Simulation summary

Crystal	Space group	Case	Method	Work function φ [eV]
In3Ag2Sr(11-3) surface	#12	-	r2SCAN	3.81
V6AlGe	Pm-3	(210) surface	r2SCAN	4.22
In2MgSc5(113) surface	#123	-	r2SCAN	3.61
CrV12Si3(101) surface	#47	-	r2SCAN	4.22
Ga2InY2(301) surface	#127	-	r2SCAN	3.71
Zn4Cu4Sr3(112) surface	#71	-	r2SCAN	3.16
In5Cu2Zr4(001) surface	#139	-	r2SCAN	3.76
Ga2Ti6N(112) surface	#123	-	r2SCAN	4.37
Zr2Y2N3(01-18) surface	#166	-	PBEsol	2.68
VTi3C4(201) surface	#65	-	r2SCAN	4.15
Ga4Mn(110) surface	#229	-	r2SCAN	3.90
OsYB2(011) surface	#62	-	r2SCAN	2.35
Fe8Al	I4/mmm	(211) surface	r2SCAN	4.16
GaCu2Y3(0001) surface	#164	-	r2SCAN	2.95
Nb5Ge(110) surface	#65	-	r2SCAN	4.28
In4TiLi3(102) surface	#123	-	r2SCAN	3.70
beta-AuTi3(100) surface	-	-	r2SCAN+rVV10	3.87
GaVTiN(10-12) surface	#164	-	r2SCAN	3.66
InCu3(100) surface	#59	-	r2SCAN	4.64
In2NiTb(170) surface	#63	spin-unpolarized	r2SCAN+rVV10	3.57
Mn6ScGe6(10-11) surface	#191	-	r2SCAN	4.57
Ir2DySi2(201) surface	#129	-	r2SCAN	4.16
AlSc3Si2(113) surface	#63	-	r2SCAN	4.10
SnY2Te(10-17) surface	#166	-	r2SCAN	4.06